DFT results

r²SCAN+rVV10 gives trimethylindium adsorbed on a full inhibitor layer of aniline (bound by aniline + OH* → C6H6N* + H2O; 4.2 per nm²), less one molecule per cell, on amorphous HfO2 with 6.7 OH/nm² (lateral cell area: 1.19 nm²) (remark: one patch of a glass that a learned potential made) a shortest In–C distance between the molecule and an inhibitor (In in the molecule, C in the inhibitor) of 2.91 Å, a height of the precursor's In relative to the undisturbed layer's topmost non-H atom of -1.2 Å and a net Bader charge on the adsorbed molecule of -0.03 e.
transition-state theory on r²SCAN+rVV10 predicts that bis(ethylcyclopentadienyl)ruthenium adsorbed on a full inhibitor layer of aniline (bound by aniline → C6H6N* + ½ H2; 3.3 per nm²) on clean (10-10) surface of ruthenium (surface cell area 0.92 nm², p = 10 Pa) (remark: not checked against measurements; crowded by its periodic images; r2SCAN+rVV10's magnetism here may be an artefact; with estimated vibrations) has a log10 of the equilibrium site occupancy (fraction of sites) by the intact molecule at 250 °C, neglecting reactions of -5.1.